| formula | system | functional | remark | result |
|---|---|---|---|---|
| gas-phase reaction GaMeF2 → GaMeF + F | - | a collision-limit estimate on CCSD(T)//PBE0-D3(BJ) | not checked against measurements | log10 of an upper bound on the high-pressure rate constant in s⁻¹ (200 °C) -42.2; log10 of an upper bound on the high-pressure rate constant in s⁻¹ (300 °C) -31.9; log10 of an upper bound on the high-pressure rate constant in s⁻¹ (400 °C) -24.6 |
| gas-phase reaction Co(OAc)2 → Co(OAc) + OAc | - | a collision-limit estimate on r²SCAN-D4//PBE0-D3(BJ) | not checked against measurements | log10 of an upper bound on the high-pressure rate constant in s⁻¹ (200 °C) -30.1; log10 of an upper bound on the high-pressure rate constant in s⁻¹ (300 °C) -21.4; log10 of an upper bound on the high-pressure rate constant in s⁻¹ (400 °C) -15.3 |
| gas-phase reaction ZrCpBr3 → ZrCpBr2 + Br | - | a collision-limit estimate on ωB97M-V//PBE0-D3(BJ) | not checked against measurements | log10 of an upper bound on the high-pressure rate constant in s⁻¹ (200 °C) -23.6; log10 of an upper bound on the high-pressure rate constant in s⁻¹ (300 °C) -16.3; log10 of an upper bound on the high-pressure rate constant in s⁻¹ (400 °C) -11.2 |
| gas-phase reaction Al(NH2)2(NMe2) → Al(NH2)2 + NMe2 | - | a collision-limit estimate on ωB97M(2)//PBE0-D3(BJ) | not checked against measurements | log10 of an upper bound on the high-pressure rate constant in s⁻¹ (200 °C) -23.6; log10 of an upper bound on the high-pressure rate constant in s⁻¹ (300 °C) -16.2; log10 of an upper bound on the high-pressure rate constant in s⁻¹ (400 °C) -10.9 |
| gas-phase reaction AsI2 → AsI + I | - | a collision-limit estimate on CCSD(T)//PBE0-D3(BJ) | not checked against measurements | log10 of an upper bound on the high-pressure rate constant in s⁻¹ (200 °C) -4.9; log10 of an upper bound on the high-pressure rate constant in s⁻¹ (300 °C) -1.4; log10 of an upper bound on the high-pressure rate constant in s⁻¹ (400 °C) 1.1 |
| gas-phase reaction GeCl → Ge + Cl | - | a collision-limit estimate on ωB97M-V//PBE0-D3(BJ) | not checked against measurements | log10 of an upper bound on the high-pressure rate constant in s⁻¹ (200 °C) -28.6; log10 of an upper bound on the high-pressure rate constant in s⁻¹ (300 °C) -21.0; log10 of an upper bound on the high-pressure rate constant in s⁻¹ (400 °C) -15.7 |
| gas-phase reaction SiH3(SiCl3) → SiH3 + SiCl3 | - | a collision-limit estimate on CCSD(T)//PBE0-D3(BJ) | not checked against measurements | log10 of an upper bound on the high-pressure rate constant in s⁻¹ (200 °C) -17.2; log10 of an upper bound on the high-pressure rate constant in s⁻¹ (300 °C) -11.0; log10 of an upper bound on the high-pressure rate constant in s⁻¹ (400 °C) -6.6 |
| the gas-phase reaction Se(OH) → Se + OH | - | a collision-limit estimate on ωB97M-V//PBE0-D3(BJ) | not checked against measurements | log10 of an upper bound on the high-pressure rate constant in s⁻¹ (200 °C) -14.5; log10 of an upper bound on the high-pressure rate constant in s⁻¹ (300 °C) -9.2; log10 of an upper bound on the high-pressure rate constant in s⁻¹ (400 °C) -5.5 |
| gas-phase reaction Pt(CO)3(NH3) → Pt(CO)2(NH3) + CO | - | a collision-limit estimate on ωB97M-V//PBE0-D3(BJ) | not checked against measurements | log10 of an upper bound on the high-pressure rate constant in s⁻¹ (200 °C) 11.9; log10 of an upper bound on the high-pressure rate constant in s⁻¹ (300 °C) 13.0 |
| gas-phase reaction Ga(dmamp)3 → Ga(dmamp)2 + dmamp | dmamp: 1-dimethylamino-2-methyl-2-propoxo | a collision-limit estimate on ωB97M-V//PBE0-D3(BJ) | not checked against measurements | log10 of an upper bound on the high-pressure rate constant in s⁻¹ (200 °C) -22.0; log10 of an upper bound on the high-pressure rate constant in s⁻¹ (300 °C) -14.2; log10 of an upper bound on the high-pressure rate constant in s⁻¹ (400 °C) -8.8 |
| gas-phase reaction Si(nBu)(NMe2)3 → Si(NMe2)3 + nBu | - | a collision-limit estimate on ωB97M(2)//PBE0-D3(BJ) | not checked against measurements | log10 of an upper bound on the high-pressure rate constant in s⁻¹ (200 °C) -20.4; log10 of an upper bound on the high-pressure rate constant in s⁻¹ (300 °C) -13.1; log10 of an upper bound on the high-pressure rate constant in s⁻¹ (400 °C) -8.0 |
| gas-phase reaction BiMe2(OH) → BiMe2 + OH | - | a collision-limit estimate on PBE0-D3(BJ) | not checked against measurements | log10 of an upper bound on the high-pressure rate constant in s⁻¹ (200 °C) -15.2; log10 of an upper bound on the high-pressure rate constant in s⁻¹ (300 °C) -9.5; log10 of an upper bound on the high-pressure rate constant in s⁻¹ (400 °C) -5.6 |
| gas-phase reaction SbH2F → SbH2 + F | - | a collision-limit estimate on ωB97M(2)//PBE0-D3(BJ) | not checked against measurements | log10 of an upper bound on the high-pressure rate constant in s⁻¹ (200 °C) -30.1; log10 of an upper bound on the high-pressure rate constant in s⁻¹ (300 °C) -21.9; log10 of an upper bound on the high-pressure rate constant in s⁻¹ (400 °C) -16.2 |
| gas-phase reaction GeCl3(NHEt) → GeCl3 + NHEt | - | a collision-limit estimate on ωB97M(2)//PBE0-D3(BJ) | not checked against measurements | log10 of an upper bound on the high-pressure rate constant in s⁻¹ (200 °C) -17.9; log10 of an upper bound on the high-pressure rate constant in s⁻¹ (300 °C) -11.4; log10 of an upper bound on the high-pressure rate constant in s⁻¹ (400 °C) -6.8 |
| the gas-phase reaction BEtCl2 → BCl2 + Et | - | a collision-limit estimate on PBE0-D3(BJ) | not checked against measurements | log10 of an upper bound on the high-pressure rate constant in s⁻¹ (200 °C) -26.1; log10 of an upper bound on the high-pressure rate constant in s⁻¹ (300 °C) -18.1; log10 of an upper bound on the high-pressure rate constant in s⁻¹ (400 °C) -12.5 |
| gas-phase reaction [Mg(NiPr2)2]2 → 2 Mg(NiPr2)2 | - | a collision-limit estimate on ωB97M(2)//PBE0-D3(BJ) | not checked against measurements | log10 of an upper bound on the high-pressure rate constant in s⁻¹ (200 °C) 2.9; log10 of an upper bound on the high-pressure rate constant in s⁻¹ (300 °C) 6.2; log10 of an upper bound on the high-pressure rate constant in s⁻¹ (400 °C) 8.4 |
| the gas-phase reaction TaF4(OH) → TaF4 + OH | - | a collision-limit estimate on r²SCAN-D4//PBE0-D3(BJ) | not checked against measurements | log10 of an upper bound on the high-pressure rate constant in s⁻¹ (200 °C) -35.1; log10 of an upper bound on the high-pressure rate constant in s⁻¹ (300 °C) -25.8; log10 of an upper bound on the high-pressure rate constant in s⁻¹ (400 °C) -19.4 |
| gas-phase reaction ClF3 → ClF2 + F | - | a collision-limit estimate on ωB97M-V//PBE0-D3(BJ) | not checked against measurements | log10 of an upper bound on the high-pressure rate constant in s⁻¹ (200 °C) -4.4; log10 of an upper bound on the high-pressure rate constant in s⁻¹ (300 °C) -0.6; log10 of an upper bound on the high-pressure rate constant in s⁻¹ (400 °C) 2.0 |
| gas-phase reaction TiF4 → TiF3 + F | - | a collision-limit estimate on ωB97M(2)//PBE0-D3(BJ) | not checked against measurements | log10 of an upper bound on the high-pressure rate constant in s⁻¹ (200 °C) -43.1; log10 of an upper bound on the high-pressure rate constant in s⁻¹ (300 °C) -32.5; log10 of an upper bound on the high-pressure rate constant in s⁻¹ (400 °C) -25.0 |
| gas-phase reaction ScCl2(OEt) → ScCl2 + OEt | - | a collision-limit estimate on r²SCAN-D4//PBE0-D3(BJ) | not checked against measurements | log10 of an upper bound on the high-pressure rate constant in s⁻¹ (200 °C) -33.5; log10 of an upper bound on the high-pressure rate constant in s⁻¹ (300 °C) -24.3; log10 of an upper bound on the high-pressure rate constant in s⁻¹ (400 °C) -17.9 |
| the gas-phase reaction InMe(NH2)2 → In(NH2)2 + Me | - | a collision-limit estimate on ωB97M(2)//PBE0-D3(BJ) | not checked against measurements | log10 of an upper bound on the high-pressure rate constant in s⁻¹ (200 °C) -12.5; log10 of an upper bound on the high-pressure rate constant in s⁻¹ (300 °C) -7.2; log10 of an upper bound on the high-pressure rate constant in s⁻¹ (400 °C) -3.5 |
| gas-phase reaction Cr(C6H6)2 → Cr(C6H6) + C6H6 | - | a collision-limit estimate on ωB97M(2)//PBE0-D3(BJ) | not checked against measurements; far from the other functionals | log10 of an upper bound on the high-pressure rate constant in s⁻¹ (200 °C) -22.5; log10 of an upper bound on the high-pressure rate constant in s⁻¹ (300 °C) -14.8; log10 of an upper bound on the high-pressure rate constant in s⁻¹ (400 °C) -9.4 |
| gas-phase reaction HfF2Cl2 → HfF2Cl + Cl | - | a collision-limit estimate on PBE0-D3(BJ) | not checked against measurements | log10 of an upper bound on the high-pressure rate constant in s⁻¹ (200 °C) -38.4; log10 of an upper bound on the high-pressure rate constant in s⁻¹ (300 °C) -28.8; log10 of an upper bound on the high-pressure rate constant in s⁻¹ (400 °C) -22.0 |
| the gas-phase reaction [Zr(SiH3)4]2 → 2 Zr(SiH3)4 | - | a collision-limit estimate on ωB97M(2)//PBE0-D3(BJ) | not checked against measurements; a species has a lower, rearranged form | log10 of an upper bound on the high-pressure rate constant in s⁻¹ (200 °C) -26.6; log10 of an upper bound on the high-pressure rate constant in s⁻¹ (300 °C) -17.7; log10 of an upper bound on the high-pressure rate constant in s⁻¹ (400 °C) -11.4 |
| gas-phase reaction SnCl2(NH2Me) → SnCl2 + MeNH2 | - | a collision-limit estimate on ωB97M-V//PBE0-D3(BJ) | not checked against measurements | log10 of an upper bound on the high-pressure rate constant in s⁻¹ (200 °C) 6.3; log10 of an upper bound on the high-pressure rate constant in s⁻¹ (300 °C) 8.3; log10 of an upper bound on the high-pressure rate constant in s⁻¹ (400 °C) 9.7 |
| gas-phase reaction HfCl3(OSiH3) → HfCl2(OSiH3) + Cl | - | a collision-limit estimate on PBE0-D3(BJ) | not checked against measurements | log10 of an upper bound on the high-pressure rate constant in s⁻¹ (200 °C) -37.7; log10 of an upper bound on the high-pressure rate constant in s⁻¹ (300 °C) -28.0; log10 of an upper bound on the high-pressure rate constant in s⁻¹ (400 °C) -21.1 |
| the gas-phase reaction SnMe3(SiMe3) → SnMe3 + SiMe3 | - | a collision-limit estimate on r²SCAN-D4//PBE0-D3(BJ) | not checked against measurements | log10 of an upper bound on the high-pressure rate constant in s⁻¹ (200 °C) -9.9; log10 of an upper bound on the high-pressure rate constant in s⁻¹ (300 °C) -4.9; log10 of an upper bound on the high-pressure rate constant in s⁻¹ (400 °C) -1.4 |
| gas-phase reaction HfCl3(NEt2) → HfCl2(NEt2) + Cl | - | a collision-limit estimate on r²SCAN-D4//PBE0-D3(BJ) | not checked against measurements | log10 of an upper bound on the high-pressure rate constant in s⁻¹ (200 °C) -39.4; log10 of an upper bound on the high-pressure rate constant in s⁻¹ (300 °C) -29.5; log10 of an upper bound on the high-pressure rate constant in s⁻¹ (400 °C) -22.6 |
| gas-phase reaction CoCp(C4H6) → CoCp + butadiene | C4H6: butadiene | a collision-limit estimate on r²SCAN-D4//PBE0-D3(BJ) | not checked against measurements | log10 of an upper bound on the high-pressure rate constant in s⁻¹ (200 °C) -13.8; log10 of an upper bound on the high-pressure rate constant in s⁻¹ (300 °C) -7.9; log10 of an upper bound on the high-pressure rate constant in s⁻¹ (400 °C) -3.7 |
| gas-phase reaction Cu(OMe) → Cu + OMe | - | a collision-limit estimate on ωB97M-V//PBE0-D3(BJ) | not checked against measurements | log10 of an upper bound on the high-pressure rate constant in s⁻¹ (200 °C) -10.9; log10 of an upper bound on the high-pressure rate constant in s⁻¹ (300 °C) -6.2; log10 of an upper bound on the high-pressure rate constant in s⁻¹ (400 °C) -3.0 |
| gas-phase reaction AlCl3(thf) → AlCl3 + THF | thf: tetrahydrofuran | a collision-limit estimate on CCSD(T)//PBE0-D3(BJ) | not checked against measurements | log10 of an upper bound on the high-pressure rate constant in s⁻¹ (200 °C) 1.3; log10 of an upper bound on the high-pressure rate constant in s⁻¹ (300 °C) 4.2; log10 of an upper bound on the high-pressure rate constant in s⁻¹ (400 °C) 6.3 |
| gas-phase reaction SbH2I → SbH2 + I | - | a collision-limit estimate on ωB97M-V//PBE0-D3(BJ) | not checked against measurements | log10 of an upper bound on the high-pressure rate constant in s⁻¹ (200 °C) -5.7; log10 of an upper bound on the high-pressure rate constant in s⁻¹ (300 °C) -2.0; log10 of an upper bound on the high-pressure rate constant in s⁻¹ (400 °C) 0.6 |